Task: estimate the DFT (r2SCAN) result for MgAgSb (Pnma).
Answer: Drude plasma frequency 1.83 eV, root-mean-square Fermi velocity 6.49 ×10⁵ m/s, λ × ρ0 98.1 ×10⁻¹⁶ Ω m², smallest principal plasma frequency 1.50 eV, largest principal plasma frequency 2.34 eV and resistivity × MFP along the best axis 59.8 ×10⁻¹⁶ Ω m²

Task: estimate the DFT (r2SCAN) result for Co4Mn3V (I4/mmm).
Answer: wavelength of the reflectance dip 440 nm and dip reflectance 54 %

Task: estimate the DFT (r2SCAN) result for Ir4TaLa2Si3 (P-4m2).
Answer: enthalpy of formation -1.02 eV/atom

Q: What does DFT (r2SCAN) give for Ir5Zr4Y (P4/mmm)?
A: The average partial charge on yttrium by Bader partitioning is 1.69 e, the average partial charge on zirconium by Bader partitioning is 1.75 e and the average partial charge on iridium by Bader partitioning is -1.74 e.